compound  symmetry  case  theory  result
rock-salt CsI  -  (001) plane strained biaxially by +1.5%  PBE+D3(BJ)+SOC  lowest zone-center optical phonon frequency (negative if imaginary) 59.32 cm-1
CdZnO2  P3m1  -2% biaxial strain in the (0001) plane  GGA-PBEsol  lowest zone-center optical phonon frequency (negative if imaginary) 56.84 cm-1
B2 RuAl  Pm-3m  +1.6% uniaxial strain along [001]  GGA-PBE  lowest zone-center optical phonon frequency (negative if imaginary) 302.8 cm-1
Cd6S5Te  P3m1  -  SevenNet-l3i5 (machine-learned potential)  lowest zone-center optical phonon frequency (negative if imaginary) 21.21 cm-1
CdZn4S5  R3m  -  GGA-PBEsol  lowest zone-center optical phonon frequency (negative if imaginary) 39.16 cm-1
W4AlC3  P6_3/mmc  -  PET-OMAD-S (machine-learned potential)  lowest zone-center optical phonon frequency (negative if imaginary) 32.28 cm-1
Cu3Au-type PdAu3  -  -  GGA-PBEsol  lowest zone-center optical phonon frequency (negative if imaginary) 96.91 cm-1
Cu2PbGeS4  I-4  -2.4% biaxial strain in the (001) plane  PET-MAD-S 1.6 (machine-learned potential)  lowest zone-center optical phonon frequency (negative if imaginary) 28.51 cm-1
CrMoO6  P4mm  -  GGA-PBEsol  lowest zone-center optical phonon frequency (negative if imaginary) -575.0 cm-1
β-MoGe2  I4/mmm  +1% biaxial strain in the (001) plane, other dimensions held  CHGNet 0.3.0 (machine-learned potential)  lowest zone-center optical phonon frequency (negative if imaginary) -27.13 cm-1
hcp Cu  P6_3/mmc  (0001) plane strained biaxially by -2%  GGA-PBEsol  lowest zone-center optical phonon frequency (negative if imaginary) 103.0 cm-1
SnPtS4  P2/m  under 4 GPa pressure  PET-OMat-S+D3(BJ) (machine-learned potential)  lowest zone-center optical phonon frequency (negative if imaginary) 104.3 cm-1
In4TeSeS2  P3m1  -  PET-MAD-S 1.6+D3(BJ) (machine-learned potential)  lowest zone-center optical phonon frequency (negative if imaginary) 19.45 cm-1
K2SbNbO6  Fm-3m  -  GGA-PBE  lowest zone-center optical phonon frequency (negative if imaginary) 116.7 cm-1
B1 HfC  -  [001] axis strained uniaxially by -2%  PET-MAD-S 1.6 (machine-learned potential)  lowest zone-center optical phonon frequency (negative if imaginary) 398.1 cm-1
Al4PSb3  Pmm2  (001) plane strained biaxially by +2%  PET-OMat-S (machine-learned potential)  lowest zone-center optical phonon frequency (negative if imaginary) 61.92 cm-1
GaSe  -  two-dimensional (2D) nanosheet  GGA-PBEsol  lowest zone-center optical phonon frequency (negative if imaginary) 49.11 cm-1
LiAg2Bi  Fm-3m  -  SevenNet-l3i5 (machine-learned potential)  lowest zone-center optical phonon frequency (negative if imaginary) 59.68 cm-1
WSeS  P-6m2  -  GFN1-xTB (tight binding)  lowest zone-center optical phonon frequency (negative if imaginary) 16.20 cm-1
B2 AgF  -  (001) plane strained biaxially by +1%  PET-OMat-S (machine-learned potential)  lowest zone-center optical phonon frequency (negative if imaginary) 112.1 cm-1
TiSi  Cmmm  (001) plane strained biaxially by -1.5%  LDA  lowest zone-center optical phonon frequency (negative if imaginary) 151.3 cm-1
HfFe2  Fd-3m  -  SevenNet-l3i5 (machine-learned potential)  lowest zone-center optical phonon frequency (negative if imaginary) 118.5 cm-1
TaNbCN  Pmm2  (010) plane strained biaxially by +2.4%  r²SCAN  lowest zone-center optical phonon frequency (negative if imaginary) 148.9 cm-1
BiGaO3  Imma  -  SevenNet-l3i5 (machine-learned potential)  lowest zone-center optical phonon frequency (negative if imaginary) -98.38 cm-1
MgZnGeO4  Imma  -  rigid-ion Morse (force field)  lowest zone-center optical phonon frequency (negative if imaginary) 127.0 cm-1
Bi2Te2S  R-3m  +3.6% biaxial strain in the (0001) plane, other dimensions held  PBEsol+D3(BJ)  lowest zone-center optical phonon frequency (negative if imaginary) 39.71 cm-1
Si2GeSn  P-4m2  [001] axis strained uniaxially by -1%  LDA  lowest zone-center optical phonon frequency (negative if imaginary) 68.25 cm-1
chalcopyrite MgSiN2  I-42d  [110] axis strained uniaxially by +2%  GGA-PBEsol  lowest zone-center optical phonon frequency (negative if imaginary) 279.0 cm-1
open-framework Si (Si24)  -  -2.25% (001) biaxial strain, out-of-plane dimension fixed  GGA-PBE  lowest zone-center optical phonon frequency (negative if imaginary) 49.97 cm-1
In2AlP2As  I-4m2  -  GGA-PBEsol  lowest zone-center optical phonon frequency (negative if imaginary) 55.33 cm-1
LiGaS2  P-3m1  +3% biaxial strain in the (0001) plane  GGA-PBEsol  lowest zone-center optical phonon frequency (negative if imaginary) 125.8 cm-1; mean high-frequency relative permittivity 7.561; orientationally averaged refractive index in the long-wavelength limit 2.750; Δn (n_e − n_o) -0.278
ZnSiN2  P3m1  (0001) plane strained biaxially by +1.5%  GGA-PBEsol  lowest zone-center optical phonon frequency (negative if imaginary) 163.8 cm-1